Simulation summary

At the DFT (PBEsol) level, cubic perovskite LaInO₃ shows a median photon energy hν for optical transitions of 6.316 eV.
At the DFT (r2SCAN) level, Fr2 H4 Ni1 (space group I4/mmm) (at 1.5 GPa) shows a median photon energy hν for optical transitions of 7.397 eV.
At the DFT (r2SCAN) level, orthorhombic CaZrO3 (space group Pnma) (-1.6% uniaxial strain along [010]) shows a median photon energy hν for optical transitions of 8.823 eV, an energy relative to the unstrained structure of 2.894 meV per atom and a σ (uniaxial, tension positive) of -4.247 GPa.
At the Hartree-Fock level, Al1 Bi1 O3 (space group R3m) shows a median photon energy hν for optical transitions of 15.34 eV.
According to mBJ, lonsdaleite Si has a median photon energy hν for optical transitions of 4.497 eV.
At the mBJ level, B3 In1 N2 P2 (space group Pmm2) shows a median photon energy hν for optical transitions of 2.650 eV.
At the r2SCAN+D3(BJ) level, Cl3 Si1 (space group R3̄) (at 1 GPa) shows a median photon energy hν for optical transitions of 10.19 eV.
At the DFT (PBEsol) level, Ga2 Mg1 Te4 (space group P4̄2m) shows a median photon energy hν for optical transitions of 3.728 eV.
According to rSCAN, Ga1 Li1 Pt1 Zr1 (space group F4̄3m) has a median photon energy hν for optical transitions of 3.306 eV.
According to DFT (r2SCAN), H2 S1 Sr2 (space group P3̄m1) (+2.25% [11̄00]/[0001] shear strain) has a median photon energy hν for optical transitions of 7.093 eV, an energy relative to the unstrained structure of 1.110 meV per atom and a τ of 0.743 GPa.
According to DFT (PBEsol), I2 Yb1 (space group Pnnm) (+5.4% [001]/[100] shear strain) has a median photon energy hν for optical transitions of 6.493 eV, an energy relative to the unstrained structure of 2.604 meV per atom and a τ of 0.398 GPa.
According to DFT (PBEsol), Cd1 Cu2 Si1 Te4 (space group Ama2) has a median photon energy hν for optical transitions of 2.834 eV and a ΔE vs. I4̄2m order of 26.89 meV per atom.
At the DFT (r2SCAN) level, Ca1 O5 Pb2 (space group P1̄) shows a median photon energy hν for optical transitions of 5.084 eV.
According to DFT (r2SCAN), Bi1 Mg1 N4 Sb1 Zn1 (space group Pc) has a median photon energy hν for optical transitions of 4.785 eV.
At the DFT (PBEsol) level, F6 Fr2 Pd1 (space group Fm3̄m) shows a median photon energy hν for optical transitions of 10.22 eV.
At the DFT (r2SCAN) level, Nb1 O4 P1 (space group C2/c) shows a median photon energy hν for optical transitions of 6.710 eV.